monoclinic MnZnP$_2$O$_7$ (P2$_1$/c), evaluated at temperature T = 600 K by r2SCAN+U -> 100 × F$_{cubic}$/F$_{harmonic}$ at classical thermal displacements 19, percentage of the inverse lifetime of heat-carrying phonons due to four-phonon collisions 24, Wigner coherence term as a percentage of total κ$_L$ 44
spinel Co$_3$S$_4$, evaluated at temperature T = 600 K by r²SCAN -> 100 × F$_{cubic}$/F$_{harmonic}$ at classical thermal displacements 22, percentage of the inverse lifetime of heat-carrying phonons due to four-phonon collisions 8, Wigner coherence term as a percentage of total κ$_L$ 3
monoclinic W$_2$Gd$_2$O$_9$ (P2$_1$/c), evaluated at temperature T = 300 K by r²SCAN -> 100 × F$_{cubic}$/F$_{harmonic}$ at classical thermal displacements 14, percentage of the inverse lifetime of heat-carrying phonons due to four-phonon collisions 5, Wigner coherence term as a percentage of total κ$_L$ 21
SrAt2 (P-3m1), at 300 K by r2SCAN+rVV10 -> 100 × F$_{cubic}$/F$_{harmonic}$ at classical thermal displacements 27, percentage of the inverse lifetime of heat-carrying phonons due to four-phonon collisions 22, Wigner coherence term as a percentage of total κ$_L$ 3